hydroxylated monoclinic ZrO2(-111), with 4.5 bridging OH per nm², surface O atom (bonded to H and Zr, and to Hf of the adsorbate; 0.9 Å above the adsorbate-free surface's top heavy atom) beside intact adsorbed HfI4, coverage 0.75 per nm² by r2SCAN ΔSCF on r2SCAN+rVV10 geometries (remark: its lab check passed, but had no case like this; a bond of the surface opens) → core-level O 1s binding energy (from the vacuum level of the adsorbate-free surface, calibrated to one measured line) 536.39 eV, core-level O 1s binding-energy shift (relative to the substrate's own line) 1.73 eV, initial-state part of the O 1s shift (relative to the substrate's own line) 0.85 eV, final-state (screening) part of the O 1s shift (relative to the substrate's own line) 0.88 eV
amorphous HfO₂ surface at a coverage of 6.7 F atoms per nm², O atom (bonded to H and C; donating an H bond to F) of intact adsorbed acetic acid, at a coverage of 0.84/nm² by PBEsol ΔSCF on r2SCAN+rVV10 geometries (remark: its lab check passed, but had no case like this; one small patch, and a learned potential made the glass; the surface is metastable, as it has a lower form; at best metastable, as a reacted form is lower; a bond of the surface opens) → core-level O 1s binding energy (from the vacuum level of the adsorbate-free surface, calibrated to one measured line) 540.05 eV, core-level O 1s binding-energy shift (relative to the substrate's own line) 4.27 eV